## a-SiO$_{2}$ slab with 4.1 surface OH per nm², HfCl4 adsorbed on a full inhibitor layer of benzotriazole (bound by benzotriazole + OH* → C6H4N3* + H2O; 2.1 per nm²), 1.45 nm² cell
rev-vdW-DF2//r²SCAN+rVV10 results
remark: not checked against measurements; one patch of a glass that a learned potential made; the slab has a lower form
energy change on adsorption of the intact molecule (negative if bound): -0.91 eV

## (0001) surface of β-Si$_{3}$N$_{4}$ with 6.0 OH and 6.0 NH groups per square nanometre, MoO2Br2 adsorbed, 1.50 nm² cell
optB88-vdW//r²SCAN+rVV10 results
remark: not checked against measurements; the slab has a lower form
energy change on adsorption of the intact molecule (negative if bound): -0.83 eV